Calculated properties

surface-hydroxylated α-Al2O3(0001) with bridge-bonded OH at an areal density of 15.3 nm⁻², band of the Ti-O stretch of O bonded to two Al and Ti (mixed with the Al-O stretch of O bonded to two Al and Ti; one mode per cell) at the reacting site after the step O-SiMe3* + TiCl4 → O-TiCl3* + SiMe3Cl (earlier: SiMe3(NMe2) binds at O-H and loses NMe2 as HNMe2), 1.4 nm² supercell by rev-vdW-DF2 (remark: the product may have lower forms) => mean length of the bonds involved in the stretch 1.830 Å
elementary step SiBr2* → SiBr* + Br* on the Si-terminated (10-12) surface of NbSi2 at a preadsorbed Si coverage of 15.6 nm⁻², 1.53 nm² surface supercell by harmonic transition-state theory on r²SCAN+rVV10//rev-vdW-DF2 (remark: the same calculation in rev-vdW-DF2 missed its lab check on clean surfaces' barriers; the surface itself rearranges; the layer rearranges into a lower form than its reference; an adsorbed state may be short-lived; the layer has a lower arrangement that the search missed; the layer is metastable) => log10 of the reverse rate constant in s⁻¹ at 300 °C, per site at unit coverages 4.9
the aqueous cleavage of the In-P bond of In(OH)2(H2O)-PH2 (a cluster model of InP) by acetic acid, 3 further explicit waters, etchant at 1 mol/L, a path on which the metal first binds the new group by ωB97M-V/SMD//B3LYP-D4 (remark: this method missed its lab check; the change with temperature is unreliable; the metal has fewer neighbors than in many solids, so may react far more easily than its film; the metal may hold too few waters; ωB97M-V's barriers on metals are below measured ones) => log₁₀(k_TST/s⁻¹) per bond (80 °C, [etchant] = 1 M) -1.7
aqueous cleavage of the Zn-O bond of Zn(OH)(H2O)2-OSn(OH)3 (a cluster model of an oxide of In, Ga, Zn or Sn, such as IGZO or ITO) by water, hydrolytic cleavage in neat water with 3 additional explicit waters by ωB97M-V/SMD//B3LYP-D4 (remark: this method missed its lab check; the metal has fewer neighbors than in many solids, so may react far more easily than its film; the metal may hold too few waters; ωB97M-V's barriers on metals are below measured ones; forms with a further bridge, which can be much lower, were left out) => largest free energy barrier at 25 °C measured from the reactants or any preceding minimum 32.7 kJ mol⁻¹, log₁₀(k_TST/s⁻¹) per bond (pure H₂O, 25 °C) 7.1
cubic In2O3, zinc-nitrogen pair (ZnIn–NO), charge +1, spin 1/2, on the In site with 6 O at a mean 2.19 Å, about C1 symmetry, nucleus: O with 1 N at 1.37 Å, 1 Zn at 2.15 Å and 1 In at 2.49 Å, 1.37 Å from the atom with the most spin by PBEsol on HSE06 geometries => a_iso(¹⁷O) -15.4 MHz, A_dip(¹⁷O) (A∥ = A_iso + 2A_dip) -43.2 MHz, ¹⁷O quadrupole coupling constant -10.1 MHz, Voronoi atomic spin population ρ 0.252 electrons
bare Ge(100), with buckled dimers (p(2×2)), surface Ge atom (bonded to 3 Ge, and to Si of the adsorbate; 0.4 Å below the adsorbate-free surface's top heavy atom) beside the adsorbed product of the step SiH3(NiPr2) → SiH3* + NiPr2*, coverage 0.78 per nm² by PBEsol ΔSCF on r²SCAN+rVV10 geometries (remark: its lab check passed, but had no case like this; a 3p hole stands in for the 3d one; the product may have lower forms) => Ge 3d5/2 BE (vs. E_vac of the adsorbate-free surface, one-point calibration to experiment) 33.71 eV, binding energy offset of the germanium 3d5/2 photoemission peak from the substrate's own peak -0.11 eV
o-HfO2 (Pca21), vacancy-assisted diffusion of substitutional sulfur on oxygen sites, path: the lowest for long-range travel along one line, charge 0 by r2SCAN (remark: a rival form or path lies close; not checked against measurements) => ΔP_min, lowest principal value of the transition-state elastic dipole tensor less the orientational average of the ground-state one (P > 0 for expansion) 3.0 eV, second-largest eigenvalue of the migration dipole tensor P_sad − ⟨Pgs⟩, ground state averaged over its orientations, positive sign for dilation 18.6 eV, largest eigenvalue of ΔPij = Pij(saddle) − ⟨Pij(ground state)⟩ averaged over orientations (positive for lattice expansion) 24.7 eV
intermediate of the vapour-phase reaction Si(OCH3)3(CH2CH2CH3) + Si(OH)(OSiH3)3 → Si(OH)(OCH3)2(CH2CH2CH3) + Si(OCH3)(OSiH3)3, singlet, with both the old and the new bonds; second reactant: a molecular model of a lone silanol; surface modeled: silica by ωB97X-D3(BJ) => entropy difference ΔS vs. free reactants (298 K, 1 bar) -278.0 J/(mol K), Hirshfeld fragment charge (first reactant) 0.12 e
amorphous SiO2 with a surface OH concentration of 4.1 × 10¹⁴ cm⁻², etch step (*O)2SiF2 + HF(g) + NH3(g) → (*O)SiF3 + *OH + NH3(g) (HF breaking the Si-O back bond, with NH3 as the proton's relay; once the site has reacted with 1 HF), bonded neighbors of one Si in the initial state: F (1.57 Å), F (1.57 Å), O (1.61 Å), O (1.61 Å), lateral cell area 1.45 nm² by RPBE//r²SCAN+rVV10 (remark: r2SCAN+rVV10 missed its lab check on barriers; a better way to the gas may need less; one patch of a glass that a learned potential made; one site of one small amorphous model; the surface is metastable, as it has a lower form) => overall energy barrier, desorption included (largest energy rise from any state to any later state) 0.92 eV
(Mg, Si) co-doped layered hexagonal AlN with 16.7% Mg and 16.7% Si on the cation sites, layers held flat, on a wurtzite-phase (0001) template at -1% epitaxial strain, single quasirandom Al32Mg8Si8N48 supercell by PBEsol (remark: not checked against measurements) => cell parameter a 3.095 Å, unit-cell parameter c 4.511 Å
Hf (P63/mmc), migration of the chlorine interstitial, along the fastest diffusion direction, in the (001) plane by PBEsol + harmonic transition-state theory on rescaled r²SCAN geometries and vibrations (remark: not checked against measurements) => common logarithm of the diffusion constant in m² s⁻¹ at 100 °C -30.9, common logarithm of the diffusion constant in m² s⁻¹ at 400 °C -19.8, common logarithm of the diffusion constant in m² s⁻¹ at 800 °C -14.6, Arrhenius activation energy Ea of diffusion at 400 °C 1.85 eV, log₁₀[D₀/(m² s⁻¹)] at 400 °C -5.9
reactant complex of the gas-phase abstraction Co(acac)2 + OH → Co(CH3C(O)CHC(CH2)O)(acac) + H2O, quintet; acac: acetylacetonate by ωB97X-D3(BJ) => entropy difference ΔS vs. free reactants (298 K, 1 bar) -127.9 J/(mol K), d(Co–O) of the additional bond between the reactants 1.99 Å, Co-O Mayer bond order (extra bond between the reactants) 0.52, d(C–O) of the additional bond between the reactants 2.26 Å, C-O Mayer bond order (extra bond between the reactants) 0.32, Hirshfeld fragment charge (first reactant) 0.18 e